DFT results

W in Im-3m, cubic, vacancy-assisted Li migration, on the W sublattice, in a pair with one W vacancy by RPBE on r2SCAN geometries (remark: the same calculation in r2SCAN missed its lab check on differences between solutes) → activation energy of diffusion with equilibrium vacancies 4.90 eV, Ea for diffusion at constant cv 1.66 eV
hafnon (HfO₄Si), vacancy–H defect pair (V_O–Hᵢ), minimum-energy configuration at every charge state by HSE06 (remark: not checked against measurements) → E_f(strained) − E_f(unstrained) for q = -1 at EF = E_VBM, hydrostatic ΔV/V0 = -1.5% -40 meV, E_f(strained) − E_f(unstrained) for q = -1 at EF = E_VBM, hydrostatic ΔV/V0 = +1.5% 19 meV, formation enthalpy change of the defect in charge state -1 with -2% equibiaxial strain in the (001) plane, Fermi energy at the valence-band edge -246 meV, formation enthalpy change of the defect in charge state -1 with +2% equibiaxial strain in the (001) plane, Fermi energy at the valence-band edge 85 meV, formation energy at -1% strain under [100] uniaxial stress relative to the unstrained crystal, charge state -1, energetically most favourable orientation, Fermi level at the valence band maximum -104 meV, formation energy at +1% strain under [100] uniaxial stress relative to the unstrained crystal, charge state -1, energetically most favourable orientation, Fermi level at the valence band maximum -22 meV
intermediate of the gas-phase silylation Pt(acac)2 + SiH4 → Pt(SiH3)(acac) + Hacac, singlet, whose only reacting bonds are the old Pt-O and the new Pt-Si; Hacac: acetylacetone (enol), acac: acetylacetonate by ωB97X-D3(BJ) → S − S(separated reactants) at 298 K and 1 bar -118.8 J/(mol K), length of the additional Pt-H bond between the two reactants 1.54 Å, Pt-H MBO (additional reactant–reactant bond) 0.87, sum of Hirshfeld charges on the atoms of the first reactant 0.10 e
gaseous IrCl2, name: iridium dichloride by ωB97M-V without VV10//ωB97X-D3(BJ) → total dipole moment 0.00 D
gas-phase dissociative ionization e⁻ + In(CH2Ph)Cl2 → In(CH2Ph)Cl + Cl⁺ + 2 e⁻ by B2GP-PLYP-D3(BJ)//ωB97X-D3(BJ) (remark: not checked against measurements) → thermochemical onset at 0 K 16.61 eV
amorphous Ga₂O₃, O atom (bonded to 3 Ga; 2.58 Å from the defect) at an O vacancy (charge 0; the missing O was bonded to 3 Ga; nearest metals Ga at 1.4 Å, Ga at 1.5 Å, Ga at 2.3 Å, Ga at 3.2 Å and Ga at 3.6 Å) by LAK on r2SCAN geometries (remark: such values missed their lab check; a learned potential made the glass) → oxygen-17 quadrupolar coupling C_Q 5.39 MHz
aqueous cleavage of the Si-O bond of SiF3-OSO2OH (a cluster model of SiO2 in sulfuric acid) by HF with H3O⁺, 3 additional explicit water molecules, 1 M preassociated etchant, associative pathway by ωB97M-V/SMD//B3LYP-D4 (remark: this method missed its lab check; the change with temperature is unreliable) → Gibbs energy of activation at 80 °C taken as the largest increase from the reactants or any preceding minimum 22.7 kJ/mol, log10(k_Eyring/s⁻¹) per bond at 80 °C with 1 mol/L pre-associated etchant 9.5
zincite (OZn), Li–vacancy defect pair (LiZn–VZn), charge -2, spin 1/2, about C1 symmetry, nucleus: Zn with 4 O at 1.95 to 1.97 Å, 1.97 Å from the atom with the most spin by PBEsol on HSE06 geometries → ⁶⁷Zn quadrupolar coupling constant CQ 11.3 MHz, site spin magnetisation (Voronoi-cell integration) 0.014 electrons
hydroxylated monoclinic HfO2(-111), with 2.3 terminal OH and 2.3 bridging OH per nm², O atom (in C6H18HfN3O3; bonded to C, O and Hf) of the adsorbed product of the step O-Hf(NMe2)3* + O3 → O-Hf(NMe2)2(NMeCH2-OOOH)* (earlier: Hf(NMe2)4 binds at O-H and loses NMe2 as HNMe2), coverage 0.76 per nm² by r2SCAN on r2SCAN+rVV10 geometries (remark: the product may have lower forms) → ground-state Bader charge of O -0.69 e
amorphous In-Zn mixed oxide with a molar In-to-Zn ratio of 1:1, Zn atom (bonded to 4 O; 3.42 Å from the defect) at interstitial H (charge +1; as a hydroxyl; nearest metals Zn at 2.5 Å, Zn at 2.5 Å, In at 2.8 Å, In at 2.9 Å and In at 3.1 Å) by r2SCAN (remark: not checked against measurements; a learned potential made the glass; without the cell's charged background, about 0.2 eV higher per unit of positive charge; with the core hole its sign may differ) → initial-state Zn 1s core-level shift (CLS) from the mean Zn binding energy in the defect-free film -0.07 eV, initial-state chemical shift of the Zn 1s XPS binding energy from the same atom's defect-free value 0.12 eV
elementary step CH₂N* + * → HCN* + H* on TaSi₂(10-12) with Si termination by harmonic transition-state theory on rev-vdW-DF2 (remark: this method missed its lab check on barriers; the surface itself rearranges) → lg(k_fwd/s⁻¹) at 200 °C -0.9, lg(k_fwd/s⁻¹) at 300 °C 1.6, lg(k_fwd/s⁻¹) at 400 °C 3.3, log10 kb (s⁻¹ per site, unit coverages) at 300 °C 3.4
amorphous Ga-Zn-O (Ga:Zn = 1:5) containing one interstitial N₂ molecule, void-edge site that at charge 0 holds an end-on N₂ molecule, distal N not bonded to a metal, proximal N 2.39 Å from Zn, Fermi energy at the conduction band bottom, N₂ gas as reference by HSE06 (remark: a learned potential made the glass; not checked against measurements; without dispersion; one site in one model) → defect formation energy, q = 0 0.73 eV
4H-CSi, Ca on the Si site (CaSi), Si_k site, net magnetic moment 1 μB when the charge is -1 and 0 μB when it is -2 by r2SCAN (remark: from an extrapolated curve; such barriers missed their lab check, and real ones can be far lower) → classical barrier for hole capture at charge state -2 (configuration-coordinate diagram) 1.70 eV
a-Si₃N₄ with an areal density of 4.3 per nm² for NH₂ and 4.3 per nm² for NH, reaction N-[C2H6ClSi]* + Ru(EtCp)2 → N-Ru(EtCp)* + [C2H6ClSi]EtCp (Ru(EtCp)2 = bis(ethylcyclopentadienyl)ruthenium) at a full inhibitor layer of dichlorodimethylsilane (bound by SiMe2Cl2 + H* → SiC2H6Cl* + HCl; 2.6 per nm²), surface cell area 1.16 nm² by rev-vdW-DF2//r2SCAN+rVV10 (remark: not checked against measurements; from a constrained structure, not a true saddle; its edge-sharing tetrahedra may be unusually reactive; one patch of a glass that a learned potential made; the slab has a lower form) → ETS relative to the separated reactants 5.44 eV, activation barrier from the adsorbed state 6.20 eV
quartz (O₂Si) in P3₂21, trigonal, Re on the Si site (ReSi), spin-polarized, total moment 4 μB at charge state -1 and 3 μB at charge state -2, not the lowest-energy structure but a metastable one at charge state -1 by HSE06 (remark: a lower electronic state was found; such values missed their lab check) → relaxation energy in charge state -1, from the equilibrium geometry of charge state -2 3.06 eV, relaxation energy in charge state -2, from the equilibrium geometry of charge state -1 2.60 eV
atomic H/Ir(111), clean surface, coverage of 0.98 nm⁻² by r2SCAN+rVV10 → shortest bond length between an H atom of the adsorbate and an Ir atom of the surface 1.59 Å
amorphous In-Ga mixed oxide with a molar In-to-Ga ratio of 3:1, In atom (bonded to 5 O and 1 H; to 5 O without the defect; 2.01 Å from the defect) at an O vacancy holding one H (charge -1; as H on metal; the missing O was bonded to 3 In and 1 Ga; nearest metals In at 2.0 Å, Ga at 2.1 Å, In at 2.5 Å, In at 3.3 Å and In at 3.6 Å) by HSE06 on r2SCAN geometries (remark: such values missed their lab check, which had only other elements; a learned potential made the glass; it may ionize in a larger cell; metals trap two of the electrons, and in HSE06 such forms are almost never as stable as charge +1; includes a lasting rearrangement of the glass) → ¹¹⁵In nuclear quadrupole coupling constant (C_Q) -223 MHz
third transition state in the aqueous cleavage of the Ga-O bond of Ga(OH)2(H2O)-OIn(OH)2(H2O) (a cluster model of an oxide of In, Ga, Zn or Sn, such as IGZO or ITO) by HF with H3O⁺, 3 further explicit waters, etchant at 1 mol/L, its parts already together, a path on which the metal first binds the new group; at this point: Ga-O breaks and H transfer by B3LYP-D4/C-PCM → Ga–O(leaving group) distance 2.367 Å, magnitude of the imaginary frequency ν‡ 500 cm⁻¹
amorphous InGaZnO₄, O atom (bonded to 2 In and 1 Ga; to 3 In and 1 Ga without the defect; 1.97 Å from the defect) at interstitial H (charge -1; as a hydroxyl; nearest metals Zn at 2.4 Å, In at 2.6 Å, In at 2.6 Å, Zn at 2.8 Å and In at 3.2 Å) by LAK on r2SCAN geometries (remark: such values missed their lab check; a learned potential made the glass; it may ionize in a larger cell; metals trap two of the electrons, and in HSE06 such forms are almost never as stable as charge +1; includes a lasting rearrangement of the glass) → oxygen-17 quadrupolar coupling C_Q 3.01 MHz
reaction 2 CoCp2(g) + 5/2 [Al(N(CH3)2)3]2(g) + 5/2 H2(g) → Co2Al5(s) + 15 CH3NCH2(g) + 10 C2H4(g) by RPBE//rev-vdW-DF2 (remark: this method missed its lab check, putting depositions too far uphill) → reaction energy (electronic) 13.71 eV, reaction Gibbs energy at 200 °C with all gaseous species at partial pressures of 1 bar -2.75 eV, reaction Gibbs energy at 300 °C with all gaseous species at partial pressures of 1 bar -5.89 eV, reaction Gibbs energy at 400 °C with all gaseous species at partial pressures of 1 bar -9.00 eV
gaseous OsF4, name: osmium tetrafluoride by ωB97X-D3(BJ) (remark: a ground state's spin is unsure) → zero-point vibrational energy 0.232 eV, lowest harmonic frequency 56 cm⁻¹, highest vibrational frequency in the harmonic approximation 720 cm⁻¹
polar orthorhombic (Pca21) ZrO2 with Si on 3.12% of the cation sites and uncompensated vacancies on 3.12% of the O sites, stress-free, one quasi-random Zr31SiO62 cell by PBEsol (remark: not checked against measurements) → lattice parameter a 5.252 Å, lattice constant b 5.035 Å, c lattice parameter 5.031 Å
MoP in P-6m2, Cu on Mo's site, rich limits set by the pure elements or spontaneous vacancies, ignoring other compounds by PBEsol on r2SCAN geometries (remark: not checked against measurements) → E_sol(Cu), Mo-rich, μ_Cu = E_bulk(Cu) 2.46 eV, E_sol(Cu), P-rich, μ_Cu = E_bulk(Cu) 0.94 eV
elementary step CNH* + * → CN* + H* on CoSi₂(111) with Si termination by RPBE//rev-vdW-DF2 → reaction barrier measured from the adsorbed reactant 1.31 eV
amorphous In-Ga-Zn oxide (In:Ga:Zn = 2:3:1), O atom (bonded to 3 Ga; 3.35 Å from the defect) at an O vacancy holding two H (charge 0; as two H on metals; the missing O was bonded to 2 In, 1 Ga and 1 Zn; nearest metals In at 1.8 Å, Ga at 2.1 Å, Zn at 2.4 Å, In at 2.4 Å and In at 3.4 Å) by HSE06 on r2SCAN geometries (remark: such values missed their lab check; a learned potential made the glass) → oxygen-17 quadrupolar coupling C_Q 5.79 MHz
gas-phase dissociative electron attachment e⁻ + Hf(MeCp)2Me → Hf(MeCp)Me + MeCp⁻ by r2SCAN-D4//ωB97X-D3(BJ) (remark: not checked against measurements) → thermochemical onset at 0 K 3.11 eV
TiSi2 in Fddd, Mo migration by the vacancy mechanism, on Ti's site, paired with a vacancy of Ti, axes a < b < c by optB86b-vdW on r2SCAN geometries (remark: the same calculation in r2SCAN missed its lab check) → Ea for diffusion at constant cv 4.86 eV
short-circuited Al(111)/wurtzite Al₀.₆₇Sc₀.₃₃N(0001)/Al(111) capacitor, 8 cation planes thick, ordered alloy with zigzag chains of the rarer cation, fcc Al strained to fit the film, abrupt single-domain model, with 1/3 F added for each outermost cation at its top interface, polarized toward the top interface, at the interface that the polarization points away from by r2SCAN+rVV10 (remark: not checked against measurements; an electrode reconstructed) → areal density of contacts between nitrogen in the film and aluminum in the electrode 10.9 per nm², closest N(film)···Al(electrode) contact 1.93 Å, average N(film)–Al(electrode) contact distance 1.95 Å, areal density of contacts between scandium in the film and aluminum in the electrode 14.5 per nm², closest Sc(film)···Al(electrode) contact 2.93 Å, average Sc(film)–Al(electrode) contact distance 3.23 Å
wurtzite BeO in P63mc, vacancy of O next to a vacancy of O, charge +2, atom: Be with 3 O at 1.59 to 2.06 Å and 1 Be at 2.25 Å, 1.4 Å from the defect by r2SCAN (remark: the vacancy's electrons may be shared out unevenly) → ground-state Bader charge of Be 0.37 e, change in Be Bader charge relative to the perfect crystal -1.35 e
ε-TaN(10-11) surface reaction Ta(NH₂)Br(ad) + H(ad) → Ta(NH₂)(ad) + HBr(ad) (N termination) by harmonic transition-state theory on r2SCAN+rVV10//rev-vdW-DF2 (remark: the same calculation in rev-vdW-DF2 missed its lab check on barriers; probably too high; no saddle, and the path may rise further) → log10 of the forward rate constant in s⁻¹ at 200 °C, per site at unit coverages -23.3, log10 of the forward rate constant in s⁻¹ at 300 °C, per site at unit coverages -16.6, log10 of the forward rate constant in s⁻¹ at 400 °C, per site at unit coverages -11.9, log10 kb (s⁻¹ per site, unit coverages) at 300 °C 9.7
organosilicate glass (SiCOH) with two methyl groups to three Si (modelled as Si27C18O45H54), one Cl2 molecule, at one cell's lowest site, centred 2.81 Å from the nearest atom of the undisturbed glass, closest contact Cl to O 2.67 Å by rev-vdW-DF2 on r2SCAN+rVV10 geometries (remark: not checked against measurements; the glass is a bond-switching model; for the intact gas, which may also react with the glass) → E(host + dissolved gas) − E(host) − E(free gas) -0.41 eV
polar orthorhombic (Pca21) ZrO2 with Mg on 3.12% of the cation sites and Mo on 3.12% of the cation sites, stress-free, one quasi-random Zr30MgMoO64 cell, single domain, axis 1 the long one and 3 along the polarization as counted from fluorite by r2SCAN (remark: not checked against measurements) → C11 282 GPa, C22 360 GPa, C33 360 GPa, C23 110 GPa, C13 71 GPa, C12 100 GPa